Task: estimate the HSE result for perovskite AlTi3C (+1.5% uniaxial strain along [110]) (remark: without LO-TO splitting).
Answer: highest optical phonon frequency at Γ 723 cm-1

Task: estimate the GGA-PBEsol result for AlNiRuMn [F-43m] (+0.75% uniaxial strain along [001]) (remark: without LO-TO splitting).
Answer: highest optical phonon frequency at Γ 329 cm-1

Task: estimate the r²SCAN result for AlMgAu6 [Fm-3m] (remark: without LO-TO splitting).
Answer: highest optical phonon frequency at Γ 216 cm-1

Task: estimate the r2SCAN+D3(BJ) result for Hg2Ga2Se3Te [R3m] (remark: without LO-TO splitting).
Answer: highest optical phonon frequency at Γ 266 cm-1

Q: What does r²SCAN give for K2LiScI2Br4 [I4/m] (-0.75% biaxial strain in the (110) plane) (remark: without LO-TO splitting)?
A: The highest optical phonon frequency at Γ is 260 cm-1.

Q: What does LDA give for Al3P2As [I-4m2] (remark: without LO-TO splitting)?
A: The highest optical phonon frequency at Γ is 445 cm-1.

Q: What does HSE give for Sn4Si3C [P3m1] (remark: without LO-TO splitting)?
A: The highest optical phonon frequency at Γ is 558 cm-1.

Task: estimate the r²SCAN result for Ga2CaSiN4 [I-42m] (at 12 GPa) (remark: without LO-TO splitting).
Answer: highest optical phonon frequency at Γ 911 cm-1

Task: estimate the r²SCAN result for BeO (beryllium oxide) [I4/m] (remark: without LO-TO splitting).
Answer: highest optical phonon frequency at Γ 1065 cm-1
Experiment gives BeO (bromellite, P63mc) a highest zone-centre phonon of 1097 cm⁻¹ (Raman).

Task: estimate the GGA-PBEsol result for double perovskite TaLa2NaO6 (-1.6% biaxial strain in the (010) plane) (remark: without LO-TO splitting).
Answer: highest optical phonon frequency at Γ 731 cm-1

Task: estimate the LDA result for ordered Si0.5Ge0.1Sn0.4 [I-4m2] (remark: without LO-TO splitting).
Answer: highest optical phonon frequency at Γ 374 cm-1

Q: What does GGA-PBEsol give for Pd2ZrAg [P4/mmm] (remark: without LO-TO splitting)?
A: The highest optical phonon frequency at Γ is 207 cm-1.

Q: What does HSE give for AuSrBaAs [F-43m] (remark: without LO-TO splitting)?
A: The highest optical phonon frequency at Γ is 107 cm-1.

Q: What does MACE-MPA-0 (machine-learned potential) give for Mo3TiSi2C6 [P3m1] (remark: without LO-TO splitting)?
A: The highest optical phonon frequency at Γ is 653 cm-1.

Task: estimate the BEEF-vdW result for CdAu2SiTe4 [I-42m] (remark: without LO-TO splitting).
Answer: highest optical phonon frequency at Γ 313 cm-1

Q: What does HSE give for Rb3TeF [Pm-3m] (remark: without LO-TO splitting)?
A: The highest optical phonon frequency at Γ is 177 cm-1.

Q: What does PET-OMAD-S (machine-learned potential) give for CsHSe [R3m] (remark: without LO-TO splitting)?
A: The highest optical phonon frequency at Γ is 2276 cm-1.

Task: estimate the GGA-PBEsol result for GaTlCl2F4 [C2/m] (remark: without LO-TO splitting).
Answer: highest optical phonon frequency at Γ 496 cm-1

Q: What does PBE0 give for GdNbO4 (gadolinium niobate) [I41/amd] (remark: without LO-TO splitting)?
A: The highest optical phonon frequency at Γ is 917 cm-1.

Task: estimate the GGA-PBEsol result for half-Heusler SnPtZr (-3% uniaxial strain along [001]) (remark: without LO-TO splitting).
Answer: highest optical phonon frequency at Γ 211 cm-1

Q: What does SevenNet-l3i5 (machine-learned potential) give for MgCu2Zn2O5 [R3m] (remark: without LO-TO splitting)?
A: The highest optical phonon frequency at Γ is 512 cm-1.

Task: estimate the HSE result for Pd2Ti2GeSi [R3m] (remark: without LO-TO splitting).
Answer: highest optical phonon frequency at Γ 326 cm-1

Task: estimate the SevenNet-l3i5 (machine-learned potential) result for In3ScSe6 [R3] (remark: without LO-TO splitting).
Answer: highest optical phonon frequency at Γ 207 cm-1

Task: estimate the PET-OMat-S (machine-learned potential) result for MgCdHgS3 [P3m1] (remark: without LO-TO splitting).
Answer: highest optical phonon frequency at Γ 336 cm-1